H-terminated Si(111) (one H per surface Si atom), etch step (*Si)3Si• + CH2F2(g) → (*Si)3SiF + CH2F(g) (the dangling bond taking F from CH2F2), supercell cross-section 1.15 nm² by transition-state theory on HSE06-D3(BJ)//r2SCAN+rVV10 (remark: this method missed its lab check on barriers; semilocal DFT tends to lower or remove radicals' barriers) → log10(r/s⁻¹) for barrier crossing per vacant site from the gas at 1 Torr and 25 °C -14.8, log10(r/s⁻¹) for barrier crossing per vacant site from the gas at 1 Torr and 250 °C -7.0, log10(r/s⁻¹) for barrier crossing per vacant site from the gas at 1 Torr and 600 °C -2.6, log10(k/s⁻¹) for barrier crossing from the adsorbed state at 25 °C -7.3, log10(k/s⁻¹) for barrier crossing from the adsorbed state at 250 °C 1.3
bare siloxane-terminated α-quartz SiO$_{2}$(0001), reaction BCl3 → BCl2* + Cl* (dissociative adsorption), slab area 1.44 nm² per cell by transition-state theory on r2SCAN+rVV10 (remark: this method missed its lab check on barriers; may be largely strain) → log10(r/s⁻¹) per free site from the gas at 1 Torr and 100 °C -42.7, log10(r/s⁻¹) per free site from the gas at 1 Torr and 200 °C -33.5, log10(r/s⁻¹) per free site from the gas at 1 Torr and 300 °C -27.4, log10(r/s⁻¹) per free site from the gas at 1 Torr and 400 °C -23.2, log10(k/s⁻¹) from the adsorbed state at 100 °C -35.8, log10(k/s⁻¹) from the adsorbed state at 200 °C -25.9